| compound | symmetry | system | theory | result |
|---|---|---|---|---|
| Al | Fm-3m | H-H pair (interstitial H), 108-site supercell, 1.99 Å apart, sharing 2 host neighbours, each H beside 4 Al | r²SCAN | change in the relaxation volume on pairing -0.2 Å³; largest displacement of a host atom 0.19 Å; Bader charge of H -1.12 e; shortest H-Al distance 1.84 Å |
| Cu | Fm3̄m | substitutional Al-F pair (both on Cu sites), 108-site supercell, 4.05 Å apart, on lattice sites 3.57 Å apart, sharing no host neighbours | r²SCAN | change in the relaxation volume on pairing 0.3 Å³; largest displacement of a host atom 0.07 Å; Bader charge of Al 1.76 e; shortest Al-Cu distance 2.53 Å; displacement of Al off the lattice site 0.01 Å; Bader charge of F -0.75 e |
| CuAl₂ | I4/mcm | interstitial F paired with interstitial O, θ phase, 96-site supercell, F–O distance 2.94 Å, no common host neighbours, F coordinated by 2 Al and O by 4 Al | r²SCAN | change in the relaxation volume on pairing -1.9 Å³; largest displacement of a host atom 0.37 Å; shortest F-Al distance 1.83 Å; shortest O-Al distance 1.93 Å |